DFT results

According to r²SCAN+D3(BJ), orthorhombic NaCd2GaSe2S2 [Fmm2, orthorhombic] has a hole mass (harmonic mean over directions) of 0.448 m_e, a highest zone-centre vibration of the computed cell of 349.0 cm⁻¹ and an energy of mixing from NaCd2GaS4 and NaCd2GaSe4 in the I-42m structure of 3.271 meV/atom.
According to HISS, CsInSe [Cmcm] (remark: doubtful: the gap is so narrow that the bands may be inverted) has a hole mass (harmonic mean over directions) of 0.115 m_e.
At the DFT (PBEsol) level, rhombohedral CsKRbBiF6 [R3, rhombohedral] (remark: doubtful) shows a hole mass (harmonic mean over directions) of 3.173 m_e.
According to OFR2, triclinic RbCdSbBr3Cl3 [P1, triclinic] (remark: doubtful) has a hole mass (harmonic mean over directions) of 2.769 m_e.
At the DFT (r2SCAN) level, tetragonal CsInF2Cl2 [P4/mmm, tetragonal] (remark: doubtful) shows a hole mass (harmonic mean over directions) of 2.032 m_e.
According to DFT (PBEsol), Na2YAgIBr5 [P1] (remark: doubtful) has a hole mass (harmonic mean over directions) of 0.984 m_e.
According to WC, triclinic AlPO2S2 [P1, triclinic] has a hole mass (harmonic mean over directions) of 1.155 m_e.
At the DFT-LDA level, rhombohedral In2Al5As4P3 [R3m, rhombohedral] shows a hole mass (harmonic mean over directions) of 0.307 m_e.
At the DFT (PBEsol) level, tetragonal K2Cs2SSe [P4mm, tetragonal] (remark: doubtful) shows a hole mass (harmonic mean over directions) of 1.919 m_e.
According to mTASK, tetragonal RbKCd2As2 [P4mm, tetragonal] (remark: doubtful) has a hole mass (harmonic mean over directions) of 0.568 m_e.
At the DFT (r2SCAN) level, monoclinic Au2CdGeSeSTe2 [Cm, monoclinic] (remark: doubtful: the gap is so narrow that the bands may be inverted) shows a hole mass (harmonic mean over directions) of 0.364 m_e.
At the EV93 level, Cu2CdSiSTe2Se [Cm] (remark: doubtful) shows a hole mass (harmonic mean over directions) of 0.381 m_e.
According to DFT (r2SCAN), GaAl3SbAs3 [R3m] has a hole mass (harmonic mean over directions) of 0.205 m_e.
At the DFT (r2SCAN) level, Sr2MgO2ClBr [I4mm] shows a hole mass (harmonic mean over directions) of 1.653 m_e.
At the hybrid DFT (HSE06) level, trigonal BaFeAsO6 [P312, trigonal] (remark: not the ground state; doubtful) shows a hole mass (harmonic mean over directions) of 1.996 m_e.
At the DFT-LDA level, TiSi2C3 [P3m1] (remark: doubtful) shows a hole mass (harmonic mean over directions) of 0.727 m_e.